Simulation summary

| Formula | System | Functional | Remark | Result |
|---|---|---|---|---|
| amorphous InGaZnO4 quenched at 270 K/ps | O atom (bonded to 1 In and 2 Ga; 2.45 Å from the defect) at interstitial H (charge -1; as H on metal; nearest metals Ga at 1.7 Å, In at 2.0 Å, In at 2.7 Å, Ga at 3.1 Å and Ga at 3.1 Å) | DFT (r2SCAN) | not checked against measurements; a learned potential made the glass; usually not the lowest form at this charge; without the cell's charged background, about 0.2 eV higher per unit of positive charge; with the core hole its sign may differ | initial-state O 1s binding-energy shift (relative to its element's mean in the defect-free film) -0.05 eV; initial-state O 1s binding-energy shift (relative to the same atom without the defect) -0.43 eV |
| amorphous In-Ga-O with In:Ga = 3:1 | O atom (bonded to 3 In; 3.53 Å from the defect) at an O vacancy holding one H (charge -1; as H on metal; the missing O was bonded to 1 In and 2 Ga; nearest metals Ga at 1.7 Å, Ga at 1.9 Å, In at 2.0 Å, In at 3.2 Å and Ga at 3.2 Å) | DFT (r2SCAN) | not checked against measurements; a learned potential made the glass; it may ionize in a larger cell; metals trap two of the electrons, and in HSE06 such forms are almost never as stable as charge +1; without the cell's charged background, about 0.2 eV higher per unit of positive charge; with the core hole its sign may differ | initial-state O 1s binding-energy shift (relative to its element's mean in the defect-free film) -0.71 eV; initial-state O 1s binding-energy shift (relative to the same atom without the defect) -0.23 eV |
| amorphous In-Ga-O with In:Ga = 1:1 | O atom (bonded to 2 In and 2 Ga; 3.58 Å from the defect) at an O vacancy holding two H (charge +2; as one H on metal and a hydroxyl; the missing O was bonded to 1 In and 2 Ga; nearest metals In at 2.0 Å, Ga at 2.2 Å, Ga at 2.2 Å, Ga at 3.2 Å and In at 3.3 Å) | DFT (r2SCAN) | not checked against measurements; a learned potential made the glass; the structure isn't a minimum in HSE06; without the cell's charged background, about 0.2 eV higher per unit of positive charge; with the core hole its sign may differ | initial-state O 1s binding-energy shift (relative to its element's mean in the defect-free film) 0.25 eV; initial-state O 1s binding-energy shift (relative to the same atom without the defect) 0.14 eV |
| amorphous multicomponent oxide with In, Ga and Zn cations in a mole ratio of 2:1:1 | O atom (bonded to 1 In and 2 Ga; 3.93 Å from the defect) at an O vacancy (charge 0; the missing O was bonded to 1 In, 1 Ga and 1 Zn; nearest metals Ga at 1.5 Å, In at 1.9 Å, Zn at 2.5 Å, Ga at 3.4 Å and Zn at 3.5 Å) | DFT (r2SCAN) | not checked against measurements; a learned potential made the glass; with the core hole its sign may differ | initial-state O 1s binding-energy shift (relative to its element's mean in the defect-free film) 0.07 eV; initial-state O 1s binding-energy shift (relative to the same atom without the defect) 0.00 eV |
| amorphous Ga2O3 | O atom (bonded to 3 Ga; 2.47 Å from the defect) at an O vacancy (charge +2; the missing O was bonded to 3 Ga; nearest metals Ga at 1.8 Å, Ga at 2.2 Å, Ga at 2.4 Å, Ga at 2.4 Å and Ga at 3.2 Å) | DFT (r2SCAN) | not checked against measurements; a learned potential made the glass; includes a lasting rearrangement of the glass; without the cell's charged background, about 0.2 eV higher per unit of positive charge; with the core hole its sign may differ | initial-state O 1s binding-energy shift (relative to its element's mean in the defect-free film) 0.31 eV; initial-state O 1s binding-energy shift (relative to the same atom without the defect) 0.68 eV |
| amorphous multicomponent oxide with In, Ga and Zn cations in a mole ratio of 10:1:1 | O atom (bonded to 3 In and 1 Zn; 2.55 Å from the defect) at interstitial H (charge -1; as H on metal; nearest metals In at 2.0 Å, In at 2.0 Å, In at 2.5 Å, In at 3.0 Å and Zn at 3.1 Å) | DFT (r2SCAN) | not checked against measurements; a learned potential made the glass; usually not the lowest form at this charge; without the cell's charged background, about 0.2 eV higher per unit of positive charge; with the core hole its sign may differ | initial-state O 1s binding-energy shift (relative to its element's mean in the defect-free film) -0.30 eV; initial-state O 1s binding-energy shift (relative to the same atom without the defect) -0.25 eV |
| amorphous multicomponent oxide with In, Ga and Zn cations in a mole ratio of 3:1:1 | O atom (bonded to 1 In, 1 Ga and 2 Zn; 3.01 Å from the defect) at interstitial H (charge -1; as a hydroxyl; nearest metals Zn at 2.3 Å, Zn at 2.5 Å, In at 2.5 Å, In at 2.8 Å and Ga at 3.0 Å) | DFT (r2SCAN) | not checked against measurements; a learned potential made the glass; metals trap two of the electrons, and in HSE06 such forms are almost never as stable as charge +1; includes a lasting rearrangement of the glass; without the cell's charged background, about 0.2 eV higher per unit of positive charge; with the core hole its sign may differ | initial-state O 1s binding-energy shift (relative to its element's mean in the defect-free film) 0.02 eV; initial-state O 1s binding-energy shift (relative to the same atom without the defect) 0.01 eV |
| amorphous multicomponent oxide with In, Ga and Zn cations in a mole ratio of 1:3:2 | O atom (neighbours Zn at 1.85 Å (which has 4 O), Ga at 1.85 Å (4 O), Ga at 1.88 Å (4 O)), defect-free, quenched sample 4 | DFT (r2SCAN) | not checked against measurements; a learned potential made the glass | initial-state O 1s binding-energy shift (relative to its element's mean in the defect-free film) 0.63 eV |